crystal, system, functional, remark, result
polar orthorhombic (Pca21) HfO2 with Ba on 6.25% of the cation sites and compensating vacancies on 3.12% of the O sites, "(111) film at -2% biaxial strain, one quasi-random Hf30Ba2O62 cell, single domain, axis 1 the long one and 3 along the polarization as counted from fluorite", r2SCAN+rVV10, not checked against measurements, piezoelectric tensor element e33 -2.16 C/m2; piezoelectric tensor element e31 -1.46 C/m2; piezoelectric tensor element e32 -2.14 C/m2; piezoelectric tensor element e15 -0.33 C/m2; piezoelectric tensor element e24 0.47 C/m2
"Hf₀.₅Zr₀.₅O₂:(La,Cl) in the polar Pca2₁ phase, 6.25% cation-site La and 3.12% anion-site Cl", "stress-free, one quasi-random Hf15Zr15La2O62Cl2 cell, single domain, axis 1 the long one and 3 along the polarization as counted from fluorite", DFT (r2SCAN), not checked against measurements, piezoelectric tensor element e33 -1.38 C/m2; piezoelectric tensor element e31 -1.93 C/m2; piezoelectric tensor element e32 -1.86 C/m2; piezoelectric tensor element e15 -0.30 C/m2; piezoelectric tensor element e24 0.63 C/m2
wurtzite Al₀.₆₇Sc₀.₃₃N with 8.33% Ca and 8.33% Ti on the cation sublattice, "stress-free, one quasi-random Al24Sc16Ti4Ca4N48 cell, single domain", DFT (r2SCAN), not checked against measurements; functionals disagree widely, piezoelectric tensor element e33 2.76 C/m2
wurtzite-structure ZnO with 8.33% of its cation sites occupied by Cd, "(0001) film at +3% biaxial strain, one quasi-random Zn44Cd4O48 cell, single domain", r2SCAN+rVV10, not checked against measurements, "piezoelectric tensor element e33 1.90 C/m2; piezoelectric tensor element e31 -0.45 C/m2; piezoelectric tensor element e15 -0.41 C/m2; e31,eff of a substrate-clamped thin film -1.81 C/m2"
"Hf₀.₅Zr₀.₅O₂:(La,H) in the polar Pca2₁ phase, 3.12% cation-site La and 1.56% anion-site H", "stress-free, one quasi-random Zr16Hf15LaO63H cell, single domain, axis 1 the long one and 3 along the polarization as counted from fluorite", r2SCAN+rVV10, not checked against measurements, piezoelectric tensor element e33 -1.55 C/m2; piezoelectric tensor element e31 -1.63 C/m2; piezoelectric tensor element e32 -1.64 C/m2; piezoelectric tensor element e15 -0.25 C/m2; piezoelectric tensor element e24 0.64 C/m2
polar orthorhombic (space group No. 29) HfO₂ co-substituted with La (3.12% of cation sites) and Y (3.12% of cation sites) plus compensating O-site vacancies (1.56% of O sites), "stress-free, one quasi-random Hf30LaYO63 cell, single domain, axis 1 the long one and 3 along the polarization as counted from fluorite", DFT (PBEsol), not checked against measurements, piezoelectric tensor element e33 -1.41 C/m2; piezoelectric tensor element e31 -1.40 C/m2; piezoelectric tensor element e32 -1.51 C/m2; piezoelectric tensor element e15 -0.21 C/m2; piezoelectric tensor element e24 0.62 C/m2
Si-doped wurtzite Zn₀.₆₇Mg₀.₃₃O with Si on 2.08% of cation sites and charge-compensating vacancies on 2.08% of cation sites, "stress-free, one quasi-random Zn30Mg16SiO48 cell, single domain", DFT (r2SCAN), not checked against measurements, "piezoelectric tensor element e33 1.42 C/m2; piezoelectric tensor element e31 -0.62 C/m2; piezoelectric tensor element e15 -0.45 C/m2; e31,eff of a substrate-clamped thin film -1.37 C/m2"
Zn-substituted polar orthorhombic ZrO₂ with Zn on 3.12% of cation sites and 1.56% of the O sites vacant to compensate it, "(001) film at +2% biaxial strain, one quasi-random Zr31ZnO63 cell, single domain, axis 1 the long one and 3 along the polarization as counted from fluorite", DFT-LDA, not checked against measurements, piezoelectric tensor element e33 -2.14 C/m2; piezoelectric tensor element e31 -2.11 C/m2; piezoelectric tensor element e32 -1.91 C/m2; piezoelectric tensor element e15 -0.37 C/m2; piezoelectric tensor element e24 0.61 C/m2
polar orthorhombic (Pca21) HfO2 with Sc on 3.12% of the cation sites and P on 3.12% of the cation sites, "stress-free, one quasi-random Hf30ScPO64 cell, single domain, axis 1 the long one and 3 along the polarization as counted from fluorite", DFT (PBEsol), not checked against measurements, piezoelectric tensor element e33 -1.18 C/m2; piezoelectric tensor element e31 -1.72 C/m2; piezoelectric tensor element e32 -1.47 C/m2; piezoelectric tensor element e15 -0.22 C/m2; piezoelectric tensor element e24 0.66 C/m2
wurtzite-structure ZnO with 25% of its cation sites occupied by Cd, "(0001) film at -3% biaxial strain, one quasi-random Zn36Cd12O48 cell, single domain", DFT (r2SCAN), not checked against measurements, "piezoelectric tensor element e33 1.01 C/m2; piezoelectric tensor element e31 -0.85 C/m2; piezoelectric tensor element e15 -0.66 C/m2; e31,eff of a substrate-clamped thin film -1.35 C/m2"
Pca2₁ ZrO₂ with Ge on 3.12% and Sn on 3.12% of the cation sites, "stress-free, one quasi-random Zr30GeSnO64 cell, single domain, axis 1 the long one and 3 along the polarization as counted from fluorite", hybrid DFT (HSE06), not checked against measurements, piezoelectric tensor element e33 -1.74 C/m2; piezoelectric tensor element e31 -2.72 C/m2; piezoelectric tensor element e32 -2.02 C/m2; piezoelectric tensor element e15 -0.47 C/m2; piezoelectric tensor element e24 0.77 C/m2
La-doped wurtzite Zn₀.₆₇Mg₀.₃₃O with La on 4.17% of cation sites and charge-compensating vacancies on 2.08% of cation sites, "stress-free, one quasi-random Zn29Mg16La2O48 cell, single domain", DFT (r2SCAN), not checked against measurements, "piezoelectric tensor element e33 1.55 C/m2; piezoelectric tensor element e31 -0.43 C/m2; piezoelectric tensor element e15 -0.40 C/m2; e31,eff of a substrate-clamped thin film -1.27 C/m2"